r2SCAN+rVV10 run on TiN/o-Hf0.5Zr0.5O2/TiN stack in short circuit ((001)-oriented Pca2_1 film, Ti-terminated (111) electrodes), 8 cation planes thick, ordered alloy, rock-salt TiN strained to fit the film, abrupt single-domain model, polarization counted from cubic fluorite, polarized from bottom to top, with one O moved from the film's outermost layer into the electrode at the bottom interface, one per 79 Å², neutral cell (remark: not checked against measurements; an electrode reconstructed; the vacancy moved or changed its form; the defect is spread over several sites; the film became distorted at an interface) finished: minimum vacancy–zirconium separation after structural relaxation = 2.36 Å, minimum vacancy–titanium separation after structural relaxation = 2.06 Å, minimum vacancy–oxygen separation after structural relaxation = 2.71 Å, minimum vacancy–nitrogen separation after structural relaxation = 0.08 Å, minimum vacancy–hafnium separation after structural relaxation = 2.13 Å, distance from the moved O to the nearest Ti (after relaxation) = 2.11 Å
r2SCAN+rVV10 run on short-circuited metal-ferroelectric-metal capacitor with (001)-oriented Pca21 Hf0.5Zr0.5O2 and RhAl(110) electrodes, 8 cation planes thick, ordered alloy, CsCl-type RhAl strained to fit the film, abrupt single-domain model, polarization counted from cubic fluorite, polarized from bottom to top, with one O moved from the film's outermost layer into the electrode at the bottom interface, one per 79 Å², neutral cell (remark: not checked against measurements; an electrode reconstructed) finished: minimum vacancy–zirconium separation after structural relaxation = 2.05 Å, minimum vacancy–rhodium separation after structural relaxation = 1.23 Å, minimum vacancy–oxygen separation after structural relaxation = 2.58 Å, minimum vacancy–aluminum separation after structural relaxation = 1.79 Å, distance from the moved O to the nearest Rh (after relaxation) = 2.19 Å, distance from the moved O to the nearest O (after relaxation) = 2.49 Å
r2SCAN+rVV10 run on TaN/o-Hf0.5Zr0.5O2/TaN stack in short circuit ((001)-oriented Pca2_1 film, Ta-terminated (111) electrodes), 8 cation planes thick, ordered alloy, rock-salt TaN strained to fit the film, abrupt single-domain model, polarization counted from cubic fluorite, polarized from bottom to top, with one O moved from the film's outermost layer into the electrode at the top interface, one per 79 Å², neutral cell (remark: not checked against measurements; an electrode reconstructed; the vacancy moved or changed its form; the defect is spread over several sites) finished: minimum vacancy–zirconium separation after structural relaxation = 2.44 Å, minimum vacancy–tantalum separation after structural relaxation = 2.30 Å, minimum vacancy–oxygen separation after structural relaxation = 2.41 Å, minimum vacancy–nitrogen separation after structural relaxation = 1.08 Å, minimum vacancy–hafnium separation after structural relaxation = 1.82 Å, distance from the moved O to the nearest Ta (after relaxation) = 2.18 Å
r2SCAN+rVV10 run on shorted FeCAP made of (001)-oriented Pca21 Hf0.5Zr0.5O2 and Mo(110) electrodes, 8 cation planes thick, ordered alloy, bcc Mo strained to fit the film, abrupt single-domain model, polarization counted from cubic fluorite, polarized from bottom to top, with one O vacancy in the outermost layer at the top interface, one per 79 Å², neutral cell (remark: not checked against measurements) finished: minimum vacancy–zirconium separation after structural relaxation = 2.23 Å, minimum vacancy–oxygen separation after structural relaxation = 2.12 Å, minimum vacancy–molybdenum separation after structural relaxation = 2.08 Å, minimum vacancy–hafnium separation after structural relaxation = 2.37 Å